Calculated properties

r2SCAN + spin-orbit coupling run on strontium digermanide (SrGe₂) (space group P3̄m1, No. 164), r2SCAN-optimized geometry finished: ρ₀λ product along a (constant mean free path approximation) = 85.5 ×10⁻¹⁶ Ω m², ρ₀λ product along c (constant mean free path approximation) = 246 ×10⁻¹⁶ Ω m², ρλ product (constant mean free path, from the direction-averaged conductivity) = 109 ×10⁻¹⁶ Ω m²
ωB97M-V without VV10//ωB97X-D3(BJ) run on gaseous Ru(C6H6)(C4H6), name: (benzene)(butadiene)ruthenium (remark: not checked against measurements) finished: static electronic polarizability (αxx + αyy + αzz)/3 = 21.0 Å3
ωB97X-D3(BJ) run on gaseous SiH3(OtBu)⁺, doublet, cation of: (tert-butoxy)silane finished: Si(center)–H(ligand) distance = 1.476 Å, Si–O distance = 1.747 Å, smallest H–Si–H bond angle = 113 deg, largest hydrogen–silicon–hydrogen bond angle = 115 deg, smallest angle subtended at silicon by its hydrogen and oxygen neighbours = 103 deg, largest angle subtended at Si by H and O = 105 deg
HSE06 on r2SCAN geometries run on amorphous In-Ga-Zn-O (In:Ga:Zn = 1:3:2), O atom (bonded to 3 Ga; 3.03 Å from the defect) at an O vacancy (charge 0; the missing O was bonded to 3 Ga; nearest metals Ga at 1.4 Å, Ga at 1.7 Å, Ga at 2.1 Å, Ga at 3.5 Å and Ga at 3.5 Å) (remark: such values missed their lab check; a learned potential made the glass) finished: nuclear quadrupole coupling constant C_Q of ¹⁷O = 3.91 MHz
RPBE-D3//r2SCAN+rVV10 run on BCl3 adsorbed on Ge(100)-(2×1), with one OH and one H on each dimer, and every OH on the same side of the row, coverage 0.78 per nm², intact (remark: not checked against measurements; at best metastable, as a reacted form is lower in r2SCAN+rVV10) finished: binding energy to the surface (negative if bound) = -1.16 eV
GGA-PBEsol run on anatase-phase TiO₂ in which tin replaces 4 of the titanium atoms in 8 formula units, single stress-free SQS cell, P2221, axes as in undistorted anatase, a ≤ b, mechanically clamped monodomain at 0 K (remark: the same calculation in r2SCAN+rVV10 missed its lab check; a very soft mode makes the permittivity uncertain along one axis) finished: average static permittivity ⟨εs⟩ = 70.8, static k-value in the a direction = 99.0, zero-frequency dielectric constant for E ∥ b = 99.0, εc(0) = 14.5
rev-vdW-DF2 run on the reaction cymene* → cyclo[C(CH(CH2)(CH3))CHCHC(CH3)CHCH]* + H* on Ru(10-15), cymene: p-cymene (remark: this method missed its lab check) finished: reaction barrier measured from the adsorbed reactant = 0.42 eV, saddle-point energy with respect to the gaseous reactant = -2.48 eV
DD-RSH-CAM run on sinoite (disilicon dinitride oxide), B at an interstitial site (remark: a lower state may be missing; the carriers may be the host's own; a charge may not be stable; the host's gap may be too wide; this method missed its lab check) finished: charge-state transition level (2-/3-) referenced to the VBM = 7.07 eV, charge-state transition level (2-/3-) under the CBM = 1.04 eV
r2SCAN meta-GGA run on amorphous In-Ga-Zn-O (In:Ga:Zn = 3:1:2), 11 O atoms (those within 4 Å of the defect) at an O vacancy holding one H (charge +1; as H on metal; the missing O was bonded to 3 In and 1 Zn; nearest metals Zn at 1.8 Å, In at 2.1 Å, In at 2.5 Å, In at 2.6 Å and Zn at 3.6 Å) (remark: not checked against measurements; a learned potential made the glass; without the cell's charged background, about 0.2 eV higher per unit of positive charge) finished: initial-state ⟨EB(defect) − EB(no defect)⟩ for the O 1s level of the same atoms = 0.10 eV
r2SCAN+rVV10 run on single Ga atom on freestanding pristine monolayer 1H-MoS₂ (remark: this method missed its lab check) finished: binding energy at the global-minimum site with respect to the free atom, positive if bound = 1.42 eV, ΔETS for atom permeation, referenced to the gas-phase atom = 3.57 eV, energy at the most stable site relative to bulk Ga = 1.61 eV, ΔETS for passing through the sheet (ref. bulk Ga) = 6.60 eV
r2SCAN+rVV10 run on polar orthorhombic (Pca21) ZrO2 with Si on 6.25% of the cation sites, (111) film at +1% biaxial strain, one quasi-random Zr30Si2O64 cell (remark: not checked against measurements; the polar phase is strongly distorted) finished: lattice parameter a = 5.297 Å, unit-cell edge b = 5.080 Å, c-axis lattice constant = 5.067 Å
HSE06+D3(BJ)//r2SCAN+rVV10 run on Ag6 supported on H-capped Si(111), with a single H atom per top-layer Si atom, putative global minimum, unreacted with the surface (remark: the same calculation in r2SCAN+rVV10 missed its lab check; a larger cell may hold a lower, longer shape; rests on an intact structure that is metastable against reacting with the surface) finished: per-atom dissociation energy of the supported cluster into isolated adatoms = 1.14 eV, per-atom atomization energy of the supported cluster, to free atoms and the bare surface = 1.68 eV, energy to split into supported clusters of 4 and 2 atoms = 1.92 eV